Simulation summary

compound, case, method, remark, result
amorphous SiO2 film surface with an areal OH density of 4.1/nm², "(diisopropylamino)silane adsorbed, 1.45 nm² cell", transition-state theory on ωB97M-V//r²SCAN+rVV10, not checked against measurements; one patch of a glass that a learned potential made; the reference surface relaxed to a lower form; the slab has a lower form, Arrhenius activation energy of molecular desorption (250 °C) 1.00 eV; log10 of the rate constant of molecular desorption in s⁻¹ (150 °C) 7.4; log10 of the rate constant of molecular desorption in s⁻¹ (250 °C) 9.7; log10 of the rate constant of molecular desorption in s⁻¹ (350 °C) 11.3; log10 of the rate constant of molecular desorption in s⁻¹ (450 °C) 12.4
"amorphous Al2O3 with 7.2 OH per nm², carrying the product of O-H* + Ru(PhEt)(Et-chd) → O-Ru(PhEt)(Et-chd·H)*", "H2 adsorbed, 1.11 nm² cell", transition-state theory on rev-vdW-DF2//r²SCAN+rVV10, not checked against measurements; one patch of a glass that a learned potential made; the slab has a lower form, Arrhenius activation energy of molecular desorption (250 °C) 0.02 eV; log10 of the rate constant of molecular desorption in s⁻¹ (150 °C) 12.5; log10 of the rate constant of molecular desorption in s⁻¹ (250 °C) 12.6; log10 of the rate constant of molecular desorption in s⁻¹ (350 °C) 12.6; log10 of the rate constant of molecular desorption in s⁻¹ (450 °C) 12.6
bare W(110), "bis(cyclopentadienyl)dihydridomolybdenum adsorbed on a full inhibitor layer of bis(dimethylamino)dimethylsilane (bound by SiMe2(NMe2)2 → SiC4H12N* + C2H6N*; 1.3 per nm²), less one molecule per cell,, 1.48 nm² cell", transition-state theory on r²SCAN+rVV10, not checked against measurements; with estimated vibrations, Arrhenius activation energy of molecular desorption (250 °C) 4.80 eV; log10 of the prefactor of molecular desorption in s⁻¹ (250 °C) 17.9; log10 of the rate constant of molecular desorption in s⁻¹ (150 °C) -39.3; log10 of the rate constant of molecular desorption in s⁻¹ (250 °C) -28.3; log10 of the rate constant of molecular desorption in s⁻¹ (350 °C) -20.9
"NH2/NH-terminated amorphous Si3N4 (4.3 NH2/nm², 4.3 NH/nm²)", "SnCl4 adsorbed, 1.16 nm² cell", transition-state theory on rev-vdW-DF2//r²SCAN+rVV10, not checked against measurements; one patch of a glass that a learned potential made; the slab has a lower form, Arrhenius activation energy of molecular desorption (250 °C) 1.26 eV; log10 of the rate constant of molecular desorption in s⁻¹ (150 °C) 2.8; log10 of the rate constant of molecular desorption in s⁻¹ (250 °C) 5.7; log10 of the rate constant of molecular desorption in s⁻¹ (350 °C) 7.6; log10 of the rate constant of molecular desorption in s⁻¹ (450 °C) 9.0
clean Ru(0001), "tricarbonyl(2,3-dimethylbutadiene)ruthenium adsorbed, 1.01 nm² cell", transition-state theory on optB88-vdW//r²SCAN+rVV10, not checked against measurements, Arrhenius activation energy of molecular desorption (250 °C) 3.21 eV; log10 of the rate constant of molecular desorption in s⁻¹ (150 °C) -17.4; log10 of the rate constant of molecular desorption in s⁻¹ (250 °C) -10.1; log10 of the rate constant of molecular desorption in s⁻¹ (350 °C) -5.1; log10 of the rate constant of molecular desorption in s⁻¹ (450 °C) -1.6